DFT results

## amorphous InGaZnO4, 13 O atoms (those within 4 Å of the defect) at an O vacancy (charge 0; the missing O was bonded to 1 In, 2 Ga and 1 Zn; nearest metals In at 1.6 Å, Zn at 2.0 Å, Ga at 2.3 Å, Ga at 2.5 Å and Ga at 2.8 Å)
DFT (r2SCAN) results
remark: not checked against measurements; a learned potential made the glass
average initial-state O 1s core-level binding energy shift relative to the same atoms in the defect-free structure: 0.13 eV